Calculated properties

1. Na4SnO4 (space group P-1): Boltzmann equation in r²SCAN coherence fraction κC/(κP + κC) at 300 K from r2SCAN BTE calculations 14.00 %, κph anisotropy ratio (max/min, 300 K, r2SCAN-BTE) 1.16, lattice contribution to the thermal conductivity along the least conducting axis at 300 K, calculated by solving the BTE with the r²SCAN functional 2.96 W/m·K, average frequency-normalised phonon linewidth at 300 K (Boltzmann transport, r2SCAN) 2.80 %, avg. lattice thermal conductivity (LTC) at 300 K with the r2SCAN meta-GGA 3.16 W/m·K